Calculated properties

According to optB88-vdW//rev-vdW-DF2, AlH3(N(CH3)3) adsorbed on Al/Ni-terminated NiAl(110) precovered with 2.4 dmap per nm² (1.64 nm² cell, dmap: 1-dimethylamino-2-propoxide) (remark: the same calculation in rev-vdW-DF2 missed its lab check on clean surfaces; the layer has a lower arrangement that the search missed) has an adsorption energy E<sub>ads</sub> (negative = bound) of -1.78 eV.
At the r2SCAN+rVV10//rev-vdW-DF2 level, Co(tmeda)Cl2 adsorbed on Si-terminated CoSi2(111) (tmeda: tetramethylethylenediamine) (remark: the same calculation in rev-vdW-DF2 missed its lab check; some starts fell apart, so it may be short-lived) shows an adsorption energy E<sub>ads</sub> (negative = bound) of -2.30 eV and a formation energy relative to Co(s), CH<sub>4</sub>(g), NH<sub>3</sub>(g), HCl(g) and H<sub>2</sub>(g) of 2.71 eV.
According to rev-vdW-DF2, SiH<sub>3</sub>N(CH<sub>3</sub>)<sub>2</sub>(ads) on the mixed Ni–Si termination of NiSi(010) (unit cell edges b < a < c) (remark: this method missed its lab check; some starts fell apart, so it may be short-lived) has an adsorption energy E<sub>ads</sub> (negative = bound) of -1.71 eV and an E<sub>f</sub> (vs. CH<sub>4</sub>(g), NH<sub>3</sub>(g), SiH<sub>4</sub>(g), H<sub>2</sub>(g)) of -0.09 eV.
At the HSE06-D3//r2SCAN+rVV10 level, N adatom on Br-terminated Si(100)-(2×1) (one Br per dimer atom) (adsorbate surface density 0.85 × 10¹⁸ m⁻²) (remark: not checked against measurements; distant slab atoms move, so it may depend on the cell's size; a bond of the surface opens) shows an adsorption energy (negative if bound) of -4.45 eV and an adsorption energy relative to ½ N<sub>2</sub> of 0.45 eV.